r2SCAN+rVV10 predicts that amorphous 39.9B₂O₃-43.4MgO-16.8SiO₂ (mol%) (remark: a learned potential made the glass) has an average Z*(B) of 2.15 e, an average Z*(Mg) of 2.04 e, an average Z*(O) of -1.59 e and an average Z*(Si) of 3.19 e.